First-principles data

At the r2SCAN with HSE06 band edges level, hexagonal K1 Nb1 S2 (P6₃/mmc) shows a p type limit above valence band of -3.21 eV and a n type limit below conduction band of 1.51 eV.
According to r2SCAN with HSE06 band edges, ZnO (zinc oxide) has a p type limit above valence band of 0.03 eV and a n type limit below conduction band of -1.87 eV.
According to r2SCAN+rVV10 with HSE06 band edges, rhombohedral Nd1 S2 Tl1 (R3̄m) has a p type limit above valence band of -0.23 eV and a n type limit below conduction band of 0.88 eV.
According to r2SCAN+rVV10 with HSE06 band edges, tetragonal Ba2 O1 Te1 (P4/nmm) has a p type limit above valence band of 0.22 eV and a n type limit below conduction band of -1.08 eV.
According to r2SCAN with HSE06 band edges, SrSiN2 (P21/c) has a p type limit above valence band of 0.06 eV and a n type limit below conduction band of 0.45 eV.
According to r2SCAN with HSE06 band edges, cubic Mg1 Se4 Zn3 (P4̄3m) has a p type limit above valence band of -0.14 eV and a n type limit below conduction band of -0.17 eV.
At the r2SCAN with HSE06 band edges level, β-platinum dioxide (Pnnm) shows a p type limit above valence band of -1.00 eV and a n type limit below conduction band of -0.68 eV.
At the r2SCAN+rVV10 with HSE06 band edges level, orthorhombic Cs1 Se3 Tm1 Zn1 (Cmcm) shows a p type limit above valence band of -0.43 eV and a n type limit below conduction band of 0.66 eV.
At the r2SCAN with HSE06 band edges level, orthorhombic MgB₇ (magnesium heptaboride) (Imma) shows a p type limit above valence band of 0.06 eV and a n type limit below conduction band of 0.25 eV.
At the r2SCAN with HSE06 band edges level, rhombohedral Cd2 Hg1 O3 (R3̄m) shows a p type limit above valence band of 0.51 eV and a n type limit below conduction band of -1.42 eV.
At the r2SCAN+rVV10 with HSE06 band edges level, AgIn2AsS2 (I-4m2) shows a p type limit above valence band of 0.51 eV and a n type limit below conduction band of -0.57 eV.
At the r2SCAN+rVV10 with HSE06 band edges level, monoclinic Ag2 Ga2 Se1 Te3 (C2) shows a p type limit above valence band of -0.21 eV and a n type limit below conduction band of 0.49 eV.
At the r2SCAN with HSE06 band edges level, GaVO4 (Cmcm) shows a p type limit above valence band of 1.55 eV and a n type limit below conduction band of 0.71 eV.
According to r2SCAN+rVV10 with HSE06 band edges, CuAu-ordered Ga₂SbAs has a p type limit above valence band of -0.94 eV and a n type limit below conduction band of -0.50 eV.
According to r2SCAN with HSE06 band edges, tetragonal Ga3 Ru1 (P4₂/mnm) has a p type limit above valence band of -0.50 eV and a n type limit below conduction band of -0.58 eV.
At the r2SCAN+rVV10 with HSE06 band edges level, Mg3Te2Se (Cc) shows a p type limit above valence band of 0.31 eV and a n type limit below conduction band of -0.30 eV.
At the r2SCAN+rVV10 with HSE06 band edges level, orthorhombic CuC₂N₃ (copper(I) dicyanamide) (Cmcm) shows a p type limit above valence band of 0.46 eV and a n type limit below conduction band of 0.57 eV.
At the r2SCAN with HSE06 band edges level, cubic In₂Ge₂O₇ (indium germanate) (Fd3̄m) shows a p type limit above valence band of 1.49 eV and a n type limit below conduction band of -0.84 eV.
At the r2SCAN+rVV10 with HSE06 band edges level, hexagonal Ca1 P2 Sr1 (P6̄2m) (remark: only lower bounds) shows a p type limit above valence band of -0.73 eV and a n type limit below conduction band of -0.03 eV.
At the r2SCAN with HSE06 band edges level, orthorhombic ZrP₂O₇ (zirconium pyrophosphate) (Pnnm) (remark: only lower bounds; The perfect crystal gains by a distortion that a defect or a carrier set off in another calculation, so it is probably unstable at 0 K, and these numbers are for the undistorted form) shows a p type limit above valence band of 0.37 eV.
According to r2SCAN with HSE06 band edges, fresnoite (Ba₂TiSi₂O₈) (remark: only lower bounds) has a p type limit above valence band of 2.02 eV.
According to r2SCAN+rVV10 with HSE06 band edges, Hg2BeTe3 (Cmc21) has a p type limit above valence band of -0.56 eV and a n type limit below conduction band of 0.34 eV.
At the r2SCAN+rVV10 with HSE06 band edges level, α-gallium germanium telluride shows a p type limit above valence band of -0.93 eV and a n type limit below conduction band of 0.03 eV.
At the r2SCAN with HSE06 band edges level, BeP2 (C2/c) (remark: only lower bounds) shows a p type limit above valence band of -0.66 eV and a n type limit below conduction band of -0.92 eV.
According to r2SCAN+rVV10 with HSE06 band edges, stannite Ag₂CdGeSe₄ has a p type limit above valence band of 0.17 eV and a n type limit below conduction band of 0.10 eV.
At the r2SCAN with HSE06 band edges level, tetragonal Mg1 P2 (P4₃2₁2) shows a p type limit above valence band of 0.05 eV and a n type limit below conduction band of -0.24 eV.
According to r2SCAN with HSE06 band edges, orthorhombic Cd3 Mg1 O4 (Pmmm) has a p type limit above valence band of 0.46 eV and a n type limit below conduction band of -1.01 eV.
At the r2SCAN with HSE06 band edges level, orthorhombic Al4 Ba1 S7 (Pmn2₁) (remark: only lower bounds) shows a p type limit above valence band of 0.25 eV and a n type limit below conduction band of 1.01 eV.
According to r2SCAN with HSE06 band edges, BiScO3 (C2/c) has a p type limit above valence band of 1.25 eV.
At the r2SCAN+rVV10 with HSE06 band edges level, chalcopyrite copper gallium telluride (I4̄2d) shows a p type limit above valence band of -0.41 eV and a n type limit below conduction band of 0.78 eV.
According to r2SCAN with HSE06 band edges, orthorhombic Ba(OH)Br (barium hydroxybromide) (Pnma) (remark: only lower bounds) has a p type limit above valence band of 1.62 eV.
At the r2SCAN with HSE06 band edges level, rutile hafnium oxide (remark: only lower bounds) shows a p type limit above valence band of 0.84 eV and a n type limit below conduction band of 0.06 eV.